Computed values

We ran r2SCAN+rVV10 on LiSb3O4Cl2 (space group Amm2) (+3% biaxial strain in the (100) plane) and found that its E_strained − E_unstrained is 12.86 meV/atom and its direction-averaged in-plane stress σip (positive for tension) is 3.928 GPa.
When CuNbAl2 (space group P4/mmm) (cell parameters taken from TiNbAl2) is calculated with r2SCAN, the avg. NN distance rNN is 2.814 Å and the ⟨dNN⟩ (Cu site, 12-fold coordination) is 2.844 Å.